{"formula": "orthorhombic ZrCoH3", "sg": "Cmcm, orthorhombic", "xc": "DFT-PBEsol", "formation energy per atom [eV atom⁻¹]": -0.51}
{"formula": "rhombohedral ZnSiO3", "sg": "R32, rhombohedral", "xc": "DFT (LDA)", "remark": "doubtful: it includes the strain energy of another functional's geometry", "formation energy per atom [eV atom⁻¹]": -2.49, "experiment": "ZnSiO3 (phase not stated): formation enthalpy = -1260 kJ/mol (298 K)"}